{"compound": "Hf4ZrS10", "space_group": "#12", "method": "ωB97X", "calculated width of the largest electronic gap close to E_F [eV]": 6.364, "calculated gap between the highest occupied and lowest unoccupied levels [eV]": 6.364}
{"compound": "Mn2FeAl3", "space_group": "#123", "system": "(101)-oriented surface, 8.1 Å thin film", "method": "PBEsol", "mean nearest-neighbor separation [Å]": 2.480, "film thickness t from the outermost nuclear positions [Å]": 7.292, "smallest interatomic separation [Å]": 2.399}
{"compound": "Au3Sn4", "space_group": "#12", "method": "r²SCAN", "remark": "without LO-TO splitting", "highest-frequency Γ mode without LO–TO splitting [cm^-1]": 143}
{"compound": "BaRuTeO6", "space_group": "P312", "method": "LDA", "magnetic moment [μB/atom]": 0.22}
{"compound": "CsCaHF2", "space_group": "P4/mmm", "method": "PBEsol", "bulk modulus K [GPa]": 42}
{"compound": "Ga4Al4AsSb7", "space_group": "#1", "system": "neutral As-on-Ga antisite (AsGa) (site 1 of 4), 32-atom supercell, referenced to the pure elements", "method": "r²SCAN+D3(BJ)", "ΔE_f [eV]": 1.69}
{"compound": "Rh4Ni3PtGe4", "space_group": "P-43m", "method": "r²SCAN", "heat of formation [eV per atom]": -0.36}
{"compound": "Pt4Cu", "space_group": "C2/m", "system": "Fe substituting for Cu, 1 in 6", "method": "r²SCAN", "remark": "doubtful: the average over energy may be far from the value at the Fermi level itself, and can even change the other way", "density of states N(E) averaged over approximately E_F ± 0.4 eV [states/eV per atom]": 1.008}
{"compound": "La4Au3Ag", "space_group": "Pm", "system": "Zn substituting for Ag, 1 in 4", "method": "PBEsol", "substitution energy E_sub [eV]": 0.08}
{"compound": "Cu4Ge", "space_group": "#87", "method": "PBEsol", "atomic volume [A^3/atom]": 12.0}
{"compound": "Y3Ni2CuAl3", "system": "slab cut parallel to the (10-10) plane, thickness t ≈ 12 Å (ordered-cell indices)", "method": "HSE06", "density of states N(E) averaged over approximately E_F ± 0.2 eV [states/eV per atom]": 0.629}
{"compound": "Ta6V7", "space_group": "#166", "system": "(10-11)-oriented surface, 12.8 Å thin film", "method": "r²SCAN+SOC", "remark": "doubtful: it includes the strain energy of another functional's geometry", "surface formation energy [J/m^2]": 2.92}